Calculated properties

Crystal  System  Method  Distance from Si to O (the 4th nearest O among the neighbors of Si and of its starting site) [Å]  Stretching force constant between Si and O (the 4th nearest O among the neighbors of Si and of its starting site) [eV/Å²]  Distance from Si to O (the 5th nearest O among the neighbors of Si and of its starting site) [Å]  Stretching force constant between Si and O (the 5th nearest O among the neighbors of Si and of its starting site) [eV/Å²]  Distance from Si to O (the 6th nearest O among the neighbors of Si and of its starting site) [Å]  Stretching force constant between Si and O (the 6th nearest O among the neighbors of Si and of its starting site) [eV/Å²]
monoclinic ZrO2  Si incorporated on the Zr sublattice, charge state 0, optimized geometry with off-center Si  r²SCAN  1.72  11.2  2.76  -2.4  2.88  -2.2